Computed values

At the GGA-PBE level, MgSn5O6 (P3m1, trigonal) shows a volume of 20.6 Å³/atom.
According to PET-MAD-S 1.6 (machine-learned potential), Sc3InN4 (C2/m, monoclinic) ((001)-plane biaxial strain: -1%) has an energy relative to the unstrained cell of 2.939 meV/atom and a mean in-plane stress, positive in tension of -4.163 GPa.
At the GGA-PBEsol level, Ge5STe4 (Cm, monoclinic) (+2.4% equibiaxial strain in (001), other strain components zero) shows an energy relative to the unstrained cell of 7.787 meV/atom and a mean in-plane stress, positive in tension of 2.143 GPa.
At the GGA-PBE level, V3Re2C (P4132, cubic) shows a formation energy of -0.19 eV/atom.
At the PET-OMat-S+D3(BJ) (machine-learned potential) level, Pd3Nb2Se8 (Pbam) (-2.4% uniaxial strain along [100]) shows a volume of 21.4 Å³/atom.
At the GGA-PBE level, PbZnSe2 (R-3m, rhombohedral) (remark: doubtful) shows a density of states within about 0.2 eV of the Fermi level of 0.048 states/eV per atom.
According to GGA-PBE, MnIrGe (Pnma, orthorhombic) has a formation energy of -0.22 eV/atom.
According to PET-MAD-S 1.6+D3(BJ) (machine-learned potential), Sc2GaIn3N6 (Cm) (remark: without LO-TO splitting) has a highest zone-center phonon of 646 cm-1.
At the DFT-LDA level, 3C-SiC (F-43m) (+2.4% uniaxial strain along [001], other dimensions held) shows an electron effective mass of 0.30 m_e. In experiments on unstrained SiC (zincblende, F-43m), the electron mass is 0.31 m_e.
According to CHGNet 0.3.0+D3(BJ) (machine-learned potential), Sb2Te3 (antimony telluride) (R-3m, rhombohedral) ((0001)-plane biaxial strain: -1%) has an energy relative to the unstrained cell of 0.378 meV/atom and a mean in-plane stress, positive in tension of -0.217 GPa.
According to r2SCAN+D3(BJ), PtSeTe (P3m1) (+1% uniaxial strain along [1-100]) has a lattice constant a of 3.930 Å, a lattice constant c of 5.075 Å, a density of 9.895 g/cm³, a mean distance to the nearest neighbour of 2.604 Å, a shortest distance from Se to its first shell of neighbours of 2.583 Å and a longest distance from Se to its first shell of neighbours of 2.594 Å.
According to GGA-PBEsol, Co2ZrSnH6 (Amm2) has a calculated band gap of 0.00 eV.
At the DFT-LDA level, CdCrS2 (R3m, rhombohedral) shows a formation energy of -0.43 eV/atom.
According to PBE0@PBE, InP3O9 (indium metaphosphate) (Cc, monoclinic) ((001)-plane biaxial strain: -0.8%) has a calculated smallest direct gap of 7.113 eV.
According to PW91, CdHgS2 (P3m1) has a shear modulus (Hill average) of 16.68 GPa, a Young's modulus (Hill average) of 46.03 GPa, an elastic constant C11 of 90.10 GPa, an elastic constant C12 of 57.84 GPa and an elastic constant C13 of 46.69 GPa.
At the r²SCAN level, a 2D sheet of HfSnMoS6 shows a calculated smallest direct gap of 0.304 eV.
At the GGA-PBE level, ScVSi (Pnma, orthorhombic) shows a lattice constant a of 6.957 Å, a lattice constant b of 3.527 Å and a lattice constant c of 8.097 Å.
According to GGA-PBEsol, InAlO3 (R3, rhombohedral) ((0001)-plane biaxial strain: +0.75%) has a volume of 11.0 Å³/atom.
According to GGA-PBEsol, SnGe3Si2N8 (Pm, monoclinic) (-1.6% [010] uniaxial strain) has an energy relative to the unstrained cell of 3.847 meV/atom and a uniaxial stress, positive in tension of -6.170 GPa.
According to r²SCAN, ScBi2FeO6 (R3, rhombohedral) has a largest spin moment on one atom of 4.093 μB.
At the GGA-PBEsol level, In2PAs (Pmm2) (+1.5% biaxial strain in the (001) plane) shows an energy relative to the unstrained cell of 2.757 meV/atom and a mean in-plane stress, positive in tension of 1.093 GPa.
At the GGA-PBEsol level, PbFCl-type samarium oxychloride (+1.6% equibiaxial strain in (110), other strain components zero) shows a density of states within about 0.2 eV of the Fermi level of 2.431 states/eV per atom, a spin polarisation near the Fermi level of 100 %, a largest spin moment on one atom of 4.983 μB, an energy relative to the unstrained cell of 4.851 meV/atom and a mean in-plane stress, positive in tension of 2.599 GPa.
According to HSEsol, SnS2 (tin disulfide) (Fd-3m, cubic) has a calculated smallest direct gap of 2.103 eV. When SnS2 (CdI2 type, P-3m1) is measured, the smallest direct gap is 2.88 eV (single crystal, forbidden direct transitions, optical absorption).
At the GGA-PBEsol level, Pb2ZrTiO6 (PZT 50/50) (P4/mmm, tetragonal) shows a formation energy of -2.43 eV/atom.